[vdW-DF-C09] orthorhombic LaIrAl2(001) slab (Cmcm, No. 63), film thickness 11.0 Å: work function = 3.60 eV
[DFT (PBEsol)] orthorhombic HfZr2N (Immm, No. 71): volume = 17.6 Å³ per atom